{"formula": "Al3Li", "sg": "Pm-3m, cubic", "case": "Cl at an interstitial site", "xc": "DFT-r2SCAN", "remark": "not checked against measurements; a lower pair with a displaced host atom isn't counted", "ΔE_f relative to the most stable Cl site (Al-rich limit set by E_f = 0 for a native defect) [eV]": 0.85, "ΔE_f relative to the most stable Cl site (Li-rich limit set by E_f = 0 for a native defect) [eV]": 0.98, "E_f − E_f,min for Cl sites at mid-range chemical potentials [eV]": 0.92}